DFT results

crystal & space group & case & functional & remark & E$_{form}$ [eV] \\
\hline
Sn$_2$S$_3$Te & P3m1, no. 156 & neutral sulfur-on-tin antisite defect (next to 6 S), 24-atom cell, chemical potentials of the pure elements & PBE+D3(BJ) & - & 2.83 \\
half-Heusler GdPtBi & - & neutral oxygen interstitial, 24-atom cell, chemical potentials of the pure elements & SevenNet-0 (machine-learned potential) & - & -1.83 \\
scandium indium aluminum oxide Sc$_2$InAlO$_6$ & R3, no. 146 & neutral indium-site vacancy, 40-atom cell, chemical potentials of the pure elements & SevenNet-l3i5 (machine-learned potential) & - & 6.20 \\
4H-SiC & P6$_3$mc, no. 186 & neutral carbon-site vacancy (site 2 of 2), 32-atom supercell, Si-rich conditions & SCAN & doubtful: it includes the strain energy of another functional's geometry & 3.98 \\
InAlO3 & R32 & neutral In vacancy, 40-atom cell, from the pure elements & revPBE & doubtful: it includes the strain energy of another functional's geometry & 6.39 \\
spinel ZnCr$_2$Se$_4$ & - & neutral chromium-site vacancy, 28-atom cell, chemical potentials of the pure elements & LDA & doubtful: it includes the strain energy of another functional's geometry & 2.80 \\
HfZrTiN3 & P3m1 & neutral Zr-on-Ti antisite, 24-atom cell, from the pure elements & MACE-MPA-0 (machine-learned potential) & - & 0.21 \\
titanium nitride TiN & I4/mmm, no. 139 & neutral nitrogen self-interstitial, 32-atom supercell at -4.5% equibiaxial strain parallel to (001), N-rich growth conditions & LDA & - & 5.04 \\
4H-SnSe$_2$ & P6$_3$mc, no. 186 & neutral selenium-site vacancy (site 1 of 2), 24-atom supercell at -3% equibiaxial strain parallel to (0001), Se-rich growth conditions & LDA & - & 1.28 \\
tungsten nitride WN & P3m1, no. 156 & neutral nitrogen-site vacancy, 36-atom supercell at +1% equibiaxial strain parallel to (0001), W-rich growth conditions & PET-OMAD-S (machine-learned potential) & - & 0.00 \\
barium zirconium titanium oxide Ba$_2$ZrTiO$_6$ & Fm$\bar{3}$m, no. 225 & neutral zirconium-site vacancy, 40-atom cell, chemical potentials of the pure elements & PBE & - & 14.80 \\
yttrium ruthenium aluminum silicide YRu$_3$AlSi & P$\bar{6}$m2, no. 187 & neutral aluminum-on-yttrium antisite defect, 36-atom cell, chemical potentials of the pure elements & r2SCAN & - & 3.25 \\
Ta3NbC4 & P4/mmm & neutral Nb vacancy, 32-atom cell, from the pure elements & PBE & - & 4.27 \\
magnesium cadmium zinc oxide MgCdZnO$_3$ & P2$_1$, no. 4 & neutral zinc-on-cadmium antisite defect, 24-atom cell, chemical potentials of the pure elements & r2SCAN & doubtful: it includes the strain energy of another functional's geometry & -0.80 \\
Bi2RuFeO6 & R3 & neutral Li interstitial, 30-atom cell, from the pure elements & AM05 & not the ground state; doubtful: it includes the strain energy of another functional's geometry & -0.75 \\
gallium phosphide GaP & I$\bar{4}$m2, no. 119 & neutral phosphorus self-interstitial, 32-atom supercell at +1.2% equibiaxial strain parallel to (001), P-rich growth conditions & PBE+D3 & doubtful: it includes the strain energy of another functional's geometry & 3.64 \\
sodium silver bismuth sulfide Na$_2$AgBi$_3$S$_6$ & P$\bar{1}$, no. 2 & neutral bismuth-on-sodium antisite defect, 24-atom cell, chemical potentials of the pure elements & r2SCAN & doubtful: it includes the strain energy of another functional's geometry & 3.64 \\
MgZn$_2$As$_2$P$_4$ & P$\bar{4}$2m, no. 111 & neutral zinc-site vacancy, 36-atom cell, chemical potentials of the pure elements & LDA & - & 0.92 \\
In$_4$As$_3$P & P$\bar{4}$3m, no. 215 & neutral oxygen interstitial, 32-atom cell, chemical potentials of the pure elements & SevenNet-0 (machine-learned potential) & - & -1.23 \\
galena (PbS) & - & neutral sulfur-site vacancy, 32-atom supercell, Pb-rich conditions & LDA & doubtful: it includes the strain energy of another functional's geometry & 1.29 \\
TiSi$_5$C$_6$ & P3m1, no. 156 & neutral silicon-on-carbon antisite defect (site 4 of 6), 48-atom cell, chemical potentials of the pure elements & PET-OMat-S (machine-learned potential) & - & 3.62 \\
WNbS$_2$Se$_2$ & P3m1, no. 156 & neutral selenium-on-sulfur antisite defect (next to 3 Nb), 24-atom cell, chemical potentials of the pure elements & PBE+D3(BJ) & - & 0.56 \\
D019 MoRh3 & P63/mmc & neutral Rh vacancy, 24-atom cell, Mo-rich & PET-MAD-S 1.6 (machine-learned potential) & - & 2.08 \\
SnGeSi$_2$O$_8$ & Cmmm, no. 65 & neutral oxygen-site vacancy (next to 1 O, 2 Si and 1 Sn), 24-atom cell, chemical potentials of the pure elements & SevenNet-0+D3(BJ) (machine-learned potential) & - & 3.87 \\